{"formula": "bare bixbyite Y2O3(111)", "case": "recoil ejection of O from the surface, kick 25° from the outward normal at a random open azimuth to the O atom, which has 3 O-Y bonds to the surface and is outermost, 1.94 nm² cell at 0 K", "xc": "HSE06 on r²SCAN geometries", "remark": "not checked against measurements", "frozen-atom removal energy (to take neutral O far away with every atom frozen) [eV]": 9.27}
{"formula": "monolayer of MoS2, then modified (S replaced by F: 1.4 per nm²)", "case": "recoil ejection of Mo from the surface, kick along the outward normal to the Mo atom, which has 5 Mo-S and 1 Mo-F bonds to the surface and lies 1.58 Å below the highest atom, 1.40 nm² cell at 0 K", "xc": "r²SCAN+rVV10 on r²SCAN geometries", "remark": "not checked against measurements", "frozen-atom removal energy (to take neutral Mo far away with every atom frozen) [eV]": 12.03}
{"formula": "clean Mo(100) + 2.5 F/nm²", "case": "recoil ejection of F from the surface, kick along the outward normal to the F atom, which has 2 F-Mo bonds to the surface and is outermost, 0.79 nm² cell at 0 K", "xc": "RPBE on r²SCAN geometries", "remark": "the same calculation in r2SCAN missed its lab check on differences between elements' cohesive energies", "frozen-atom removal energy (to take neutral F far away with every atom frozen) [eV]": 5.20}
{"formula": "clean Ge(100)-p(2×2) buckled-dimer surface after addition of 1.6 HCl per nm²", "case": "recoil ejection of H from the surface, kick along the outward normal to the H atom, which has 1 H-Ge bond to the surface and lies 0.51 Å below the highest atom, 1.28 nm² cell at 0 K", "xc": "r²SCAN+rVV10 on r²SCAN geometries", "remark": "the same calculation in r2SCAN missed its lab check on differences between elements' cohesive energies", "frozen-atom removal energy (to take neutral H far away with every atom frozen) [eV]": 3.16}
{"formula": "rearranged form of amorphous HfO2 with F, then modified (added HF: 3.3 per nm²)", "case": "recoil ejection of OH from the surface, kick along the outward normal to the group OH as a whole, which has 3 O-Hf bonds to the surface and whose O lies 3.07 Å below the highest atom, 1.19 nm² cell at 0 K", "xc": "r²SCAN+rVV10 on r²SCAN geometries", "remark": "not checked against measurements; a learned potential made the glass", "frozen-atom removal energy (to take neutral OH far away with every atom frozen) [eV]": 6.83}
{"formula": "α-Al2O3(0001) fluorinated with 5.1 nm⁻² terminal F and 5.1 nm⁻² bridging F", "case": "recoil ejection of AlF from the surface, kick along the outward normal to the group AlF as a whole with ligands that it shared with its neighbours, which has 5 Al-O and 2 F-Al bonds to the surface and whose Al lies 3.24 Å below the highest atom, 1.37 nm² cell at 0 K", "xc": "RPBE on r²SCAN geometries", "remark": "not checked against measurements", "frozen-atom removal energy (to take neutral AlF far away with every atom frozen) [eV]": 11.84}
{"formula": "β-Si3N4(0001) with 6.0 NH2 and 6.0 NH per nm², then modified (added HCl: 0.7 per nm²)", "case": "recoil ejection of Si(NH3) from the surface, kick along the outward normal to the group Si(NH3) as a whole, which has 3 Si-N bonds to the surface and whose Si lies 2.70 Å below the highest atom, 1.50 nm² cell at 0 K", "xc": "r²SCAN+rVV10 on r²SCAN geometries", "remark": "not checked against measurements", "frozen-atom removal energy (to take neutral Si(NH3) far away with every atom frozen) [eV]": 16.14}
{"formula": "clean Cu(111) + 4.6 O/nm²", "case": "recoil ejection of O from the surface, kick along the outward normal to the O atom, which has 3 O-Cu bonds to the surface and is outermost, 0.66 nm² cell at 0 K", "xc": "r²SCAN+rVV10 on r²SCAN geometries", "remark": "the same calculation in r2SCAN missed its lab check on differences between elements' cohesive energies", "frozen-atom removal energy (to take neutral O far away with every atom frozen) [eV]": 4.87}